DFT results

Cu in Fm-3m, #225, Co-N pair (Co on Cu's site and interstitial N), supercell of 108 sites, pair distance 4.03 Å, 1 shared host neighbour, N with 6 neighbouring Cu by r2SCAN → shortest N-Cu distance 1.91 Å